GaSe-type In2SSe bilayer (upper layer Se-In-In-S, lower layer S-In-In-Se, from the bottom) sliding from AbbA BccB to AbbA CaaC stacking, site letters run upward through the stack, cations lowercase and anions uppercase; r2SCAN+rVV10 (remark: not checked against measurements); sliding barrier per area 1.246 meV/Å²; peak interlayer shear stress 277 MPa; 2D elastic constant C11 of one layer 63.2 N/m; 2D elastic constant C12 of one layer 18.8 N/m
rupture of the Sc-N linkage in the Sc(OH)F(H2O)-NHSc(OH)2(H2O) cluster (a model of ScN) by H2O2 with its O-O bond intact, in water, pathway other than the lowest located, new ligand first coordinates at the metal center, 3 additional waters treated explicitly, 1 molar etchant; LC-ωPBE-D3(BJ)/SMD//B3LYP-D4 (remark: this method missed its lab check; the metal has fewer neighbors than in many solids, so may react far more easily than its film; the metal may hold too few waters; ωB97M-V's barriers on metals are below measured ones; forms with a further bridge, which can be much lower, were left out); Gibbs energy barrier at 25 °C (largest rise from the reactants or any minimum reached first) 51.1 kJ/mol
InGaZnO4 (amorphous, low density, 5.24 g/cm³), O atom (bonded to 1 In, 1 Ga and 1 Zn; to 1 In, 1 Ga and 2 Zn without the defect; 3.37 Å from the defect) at interstitial H (charge -1; as a hydroxyl; nearest metals Zn at 2.5 Å, Zn at 2.6 Å, In at 2.8 Å, Ga at 2.9 Å and Zn at 3.1 Å); DFT-r2SCAN (remark: such values missed their lab check; a learned potential made the glass; the structure isn't a minimum in HSE06; metals trap two of the electrons, and in HSE06 such forms are almost never as stable as charge +1); quadrupole coupling C_Q of ¹⁷O 4.43 MHz; field-gradient asymmetry η 0.40
single Mn adatom at a square-microfacet (A-type) step on the Zn(0001) surface; transition-state theory on r2SCAN+rVV10 (remark: this method missed its lab check on barriers; the adatom is metastable, as it's lower once it enters or rearranges the surface; the prefactor is assumed, and may be tenfold off); rate per path of hopping on the terrace (25 °C) 1.2e+11 s⁻¹
MoSi2 in I4/mmm, cleavage through a sheet of Si on Mo sites in the (001) plane, C11b structure, 2.44 Si per nm² or 1 per 4 primitive cells of the plane, neutral cell, cut between atomic planes 1.33 Å apart, with Si outermost on both sides; PBEsol on rescaled r2SCAN geometries (remark: not checked against measurements); change in the rigid work of separation per Si atom (from the pure crystal's) -2.40 eV; peak traction (in rigid separation, estimated at r2SCAN's peak opening) 29.0 GPa; relative change in the peak traction (from the pure crystal's, estimated at r2SCAN's peak opening) -19.0 %
amorphous oxide of Ga and Zn in the atomic ratio 1:5, Zn atom (bonded to 4 O; 3.91 Å from the defect) at an O vacancy (charge 0; the missing O was bonded to 2 Ga and 1 Zn; nearest metals Ga at 1.3 Å, Ga at 1.5 Å, Zn at 2.6 Å, Zn at 3.1 Å and Zn at 3.1 Å); LAK on r2SCAN geometries (remark: such values missed their lab check; a learned potential made the glass); quadrupole coupling C_Q of ⁶⁷Zn -21.6 MHz
scandium replacing one aluminum atom in the outermost layer of the (110) surface of IrAl terminated by aluminum and iridium; BEEF-vdW on rescaled rev-vdW-DF2 geometries (remark: the same calculation in rev-vdW-DF2 missed its lab check on pure metals); substitution energy (Sc taken from solid Sc, Al returned to solid Al) -0.54 eV; segregation energy (from the like site 4.4 Å deep, negative if this site is favored) -0.50 eV
a shorted capacitor of polar (Pca21) ZrO2 (001) between W(110) electrodes, 8 cation planes thick, bcc W strained to fit the film, abrupt single-domain model, polarization counted from cubic fluorite, with 1/2 O added and 1/2 H added for each outermost cation at its top interface, polarized toward the top interface; HSE06 band edges on the r2SCAN+rVV10 line-up (remark: this method missed its lab check); electron barrier (interface that the polarization points away from) 1.96 eV; electron barrier (interface that the polarization points toward) 1.73 eV; hole barrier (interface that the polarization points away from) 3.61 eV; hole barrier (interface that the polarization points toward) 3.83 eV
the aqueous cleavage of the Si-C bond of SiF3-CH3 (a cluster model of a low-k organosilicate) by water, 1 further explicit water, in pure water, associative path; PBE0-D3(BJ)/SMD//B3LYP-D4 (remark: this method missed its lab check; the change with temperature is unreliable); log10 of the Eyring rate per bond in s⁻¹ (80 °C, in pure water) -11.8; log10 of the Eyring rate per bond in s⁻¹ (160 °C, in pure water) -8.7
amorphous oxide of In and Ga in the atomic ratio 1:1, O atom (bonded to 3 In and 1 Ga at 1.87 to 2.60 Å), quenched structure 8, no defects; HSE06 on r2SCAN geometries (remark: such values missed their lab check; a learned potential made the glass); quadrupole coupling C_Q of ¹⁷O 3.71 MHz
reaction Ni(Me-amd)2(g) + 2/5 (CH3)3CNH2(g) → Ni(s) + 16/5 CH3NHCHCH2(g) + 3/5 N2(g), Me-amd: N,N'-dimethylacetamidinate; ωB97M(2) with measured sublimation enthalpies (remark: the same calculation in ωB97M-V missed its lab check); reaction enthalpy at 298 K 1.55 eV
silicon carbide (SiC) in P63mc, No. 186, recoiling Si atom, 4H structure, 0 K, supercell of 192 atoms, struck atom 4-fold coordinated by C on one of the symmetry-distinct sites, initial velocity ≈3° from [000-1] and 68° from the line to a bonded atom, aimed 0.2 Å wide of the C atom 3.1 Å down the path; r2SCAN molecular dynamics (remark: not checked against measurements); energy stored in the relaxed damage (after a recoil of 42.8 eV) 6.54 eV; energy stored in the relaxed damage (after a recoil of 88.7 eV) 23.08 eV